## 3C-silicon carbide (#216), point defect Zn_Si, 3C polytype, charge +1, spin 3/2, about Td symmetry, nucleus: Zn with 4 C at 2.07 Å, part of the defect, 2.07 Å from the atom with the most spin
HSE results
eQV_zz/h (⁶⁷Zn): 0.00 MHz
N↑ − N↓ in the atom's Voronoi cell: 0.229 electrons
s-orbital spin population in the atom's PAW sphere: -0.028 electrons
integrated p spin density inside the atomic PAW sphere: 0.180 electrons
d-orbital spin population in the atom's PAW sphere: 0.075 electrons

## Si (silicon), F_i–Ge_Si complex, μ_tot(q = 0) = 1 μB, μ_tot(q = -1) = 0 μB, q = -1 in a metastable atomic configuration
DD-r2SCAN results
remark: one charge is never the lowest (negative U); it has rearranged away from the named sites; the pair isn't bound at some charges; one charge would lose its carrier to a band; such values missed their lab check
structural relaxation energy of the q = 0 state from the atomic positions of the q = -1 state: 0.17 eV
mean number of phonons emitted (Huang–Rhys factor) on relaxing in charge state 0 from the charge -1 geometry: 11
ħω_eff, charge state q = 0, along the 0/-1 configuration coordinate: 15 meV
structural relaxation energy of the q = -1 state from the atomic positions of the q = 0 state: 0.10 eV
mean number of phonons emitted (Huang–Rhys factor) on relaxing in charge state -1 from the charge 0 geometry: 6.7
ħω_eff, charge state q = -1, along the 0/-1 configuration coordinate: 15 meV

## V_O defect in the interface region of a-La2O3 on a-HfO2, at a depth of 1.2 Å in amorphous La2O3 from interface 1, with 1 Hf and 3 La nearest neighbors
HSE results
remark: one site in one model; includes a wider rearrangement of the stack; not converged with the cell's size; a lower structure may be missing; this method missed its lab check
U_eff (q = +1): 0.25 eV

## paraguanajuatite (bismuth selenide), point defect C_Bi
HSE06 + a hydrogenic model with r2SCAN's band mass results
remark: spin-orbit coupling matters here, and is left out; this method missed its lab check
(+/0) defect level above the top of the valence band: 0.84 eV
donor ionization energy (+/0): 0.00 eV

## the reaction CH3CH2CH2C* → CH3CH2CHC* + H* on Mo/Si-terminated tetragonal MoSi2(110)
optB88-vdW//rev-vdW-DF2 results
remark: the same calculation in rev-vdW-DF2 missed its lab check
reaction barrier measured from the adsorbed reactant: 0.69 eV

## MgO (magnesium oxide), Ti_Mg–Sc_Mg complex, charge +1, spin 1, about C2v symmetry, nucleus: Sc with 6 O at 2.10 to 2.13 Å, part of the defect, 2.88 Å from the atom with the most spin
PBEsol on HSE06 geometries results
remark: not checked against measurements
scandium-45 quadrupole coupling constant (QCC): -1.69 MHz

## 5-cation-layer CeO2(111) slab (fluorite, Fm-3m) in vacuum, adsorbate density 3 HCl/51 Å² on each face
one-shot HSE06 on r2SCAN+rVV10 orbitals and geometries results
remark: not checked against measurements; sensitive to the arrangement of H; one-shot gaps come out too wide in this compound; the k-mesh can miss a band edge
electron affinity E_vac − E_C (bulk E_C, avg. of both faces): 4.53 eV

## bare TiO2(110) in the rutile structure, ordered monolayer of the carboxylic acid C13H10O2 (R-COOH → RCOO* + H*, R = biphenyl-4-yl, H* on a surface anion), packing density 3.49 molecules/nm², 2 per supercell
BEEF-vdW on rev-vdW-DF2 geometries results
remark: not checked against measurements; sensitive to the slab's thickness
energy change per molecule on reaction of the gas with the uncoated surface (negative if energy is released): -1.61 eV